## Ga2PAs (Pm, #6)
HSE06@PBE results
theoretical bandgap: 1.91 eV
observed: GaP0.5As0.5 (alloy, F-43m): band gap 2.05 eV